Calculated properties

orthorhombic molybdenum(II) iodide (MoI2) (Cmce, No. 64)
functional: revPBE+D3
formation enthalpy: -0.2 eV atom⁻¹
measured: formation enthalpy = -105 kJ/mol

diamond cubic Si (Fd-3m)
functional: PBE
highest Γ phonon frequency (with NAC): 503 cm⁻¹
measured: zone-centre LO phonon = 15.69 THz (diamond)